formula & space group & functional & result \\
\hline
Ca2CrO4(IO3)2·H2O & P21/c & DFT-r2SCAN & electron effective mass along b 24 m_0 \\
hexagonal VS & P6_3/mmc, hexagonal & DFT-r2SCAN & me* (∥ ab) 6.8 m_0; me* along c 0.63 m_0 \\
orthorhombic NpBr2Cl3 & Imm2, orthorhombic & r²SCAN+rVV10 & me* along c 7.0 m_0; electron effective mass along b 16 m_0; electron effective mass along the a axis 29 m_0 \\
K2SiO2S & P-1 & DFT-r2SCAN & effective mass mn* for electrons 20° away from [1−10] 0.40 m_0; effective mass mn* for electrons 8° away from [110] 0.44 m_0; electron effective mass me* at 18° from the (001) normal 0.48 m_0 \\
monoclinic C3H5N5O3Zn & Cc, monoclinic & r²SCAN+rVV10 & electron effective mass along b 2.2 m_0; effective mass mn* for electrons 7° away from [10−1] 2.3 m_0; effective mass mn* for electrons 5° away from [101] 3.6 m_0 \\
triclinic N2O4 & P-1, triclinic & r²SCAN+rVV10 & me* at 39° from the (010) plane normal 2.1 m_0; electron effective mass me* at 19° from c 2.4 m_0; me* at 41° from b 16 m_0 \\
LaY3Ti4O12 & Pm & r²SCAN+U & effective mass of conduction electrons along a direction inclined 19° to the reciprocal lattice vector a* 2.0 m_0; electron effective mass me* at 19° from c 3.9 m_0; electron effective mass along b 4.4 m_0 \\
orthorhombic BaMgF4 & Cmc2_1, orthorhombic & DFT-r2SCAN & electron effective mass along b 0.50 m_0; me* along c 0.55 m_0; electron effective mass along the a axis 0.60 m_0 \\
HfSnF6 & P2/c & r²SCAN+rVV10 & electron effective mass me* at 2° from c 0.50 m_0; effective mass of conduction electrons along a direction inclined 2° to the reciprocal lattice vector a* 2.8 m_0; electron effective mass along b 17 m_0 \\
orthorhombic NaInP2S6 & Fdd2, orthorhombic & r²SCAN+rVV10 & me* along c 0.48 m_0; electron effective mass along the a axis 2.3 m_0; electron effective mass along b 4.8 m_0 \\
orthorhombic SrSi2O5 & Cmce, orthorhombic & DFT-r2SCAN & electron effective mass along b 0.39 m_0; electron effective mass along the a axis 0.43 m_0; me* along c 0.58 m_0 \\
monoclinic LiErIn2Cl6 & P2_1/c, monoclinic & r²SCAN+rVV10 & electron mass 7° off the a-axis 0.57 m_0; electron effective mass along b 0.65 m_0; electron effective mass me* at 7° from the (001) normal 0.89 m_0 \\
monoclinic RbHgAuSe2 & P2/c, monoclinic & r²SCAN+rVV10 & effective mass of conduction electrons along a direction inclined 20° to the reciprocal lattice vector a* 0.22 m_0; electron effective mass me* at 20° from c 0.41 m_0; electron effective mass along b 1.0 m_0 \\
monoclinic Li2NbOF5 & C2, monoclinic & DFT-r2SCAN & me* along c 8.2 m_0 \\
hureaulite (Mn5(HPO4)2(PO4)2·4H2O) & - & r²SCAN+U & electron mass 4° off the a-axis 0.46 m_0; effective electron mass m*e (⊥ to that direction) 0.50 m_0 \\
orthorhombic CuMoTeO6 & P2_12_12, orthorhombic & r²SCAN+rVV10 & electron effective mass along the a axis 2.9 m_0; me* along c 9.2 m_0; electron effective mass along b 12 m_0 \\